First-principles data

subsurface sulfur occupying an interstitial position in Mo(100), 1.3 S atoms/nm², most stable site 2.15 to 4.3 Å deep by rev-vdW-DF2 → max. host atom displacement 0.85 Å, E_strain(host) 3.57 eV
subsurface interstitial H under the Si-terminated hexagonal MoSi2(10-11) surface, the most weakly bound atom of an adsorbed layer of 9.8 H atoms/nm² (7 per cell), with the others left on the surface, most stable site 2.15 to 4.3 Å deep by rev-vdW-DF2 → maximum host-atom displacement induced by all H atoms in the cell 0.28 Å, host-lattice strain energy per cell due to all H atoms 1.13 eV